DFT results

monoclinic HfO2 (P21/c), Mn on Hf's site, in its lowest form at each charge; r2SCAN meta-GGA (remark: not checked against measurements); relaxation volume of the defect with charge 0 -5.0 Å^3
Sn-doped InP (F-43m, 6.1×10²⁰ cm⁻³, 3.12% of In sites substituted), neutral dopants in a periodic supercell, undoped r2SCAN+rVV10 lattice parameters; r2SCAN meta-GGA (remark: not checked against measurements); spin-orbit-induced change in the band-filling energy E$_F$ − E$_c$ of the undoped host at equivalent rigid-band electron doping -0.003 eV
nitrogen-deficient layered hexagonal GaN (no buckling allowed) with Be at a cation fraction of 12.5% compensated by vacancies at 4.17% of the nitrogen positions, cell and ions relaxed to zero stress, single Ga$_{42}$Be$_6$N$_{46}$ SQS cell; r2SCAN+rVV10; average effective coordination number of Ga 3.6; mean Ga bond length 1.939 Å; average effective coordination number of Be 2.5; mean Be bond length 1.665 Å; average effective coordination number of N 3.3; mean N bond length 1.884 Å
wurtzite-type AlN with zinc substituted on 4.17% and vanadium on 2.08% of the cation sites, stress-free, one Al$_{45}$Zn$_2$VN$_{48}$ SQS, homogeneous ferroelectric reversal along the path through the layered-hexagonal nonpolar reference; r2SCAN meta-GGA (remark: the same calculation in r2SCAN+rVV10 missed its lab check; real films switch at far lower fields); homogeneous-switching coercive field from the path's steepest slope, forward 30.3 MV/cm; intrinsic E$_c$ from the steepest slope of the path (backward) 30.4 MV/cm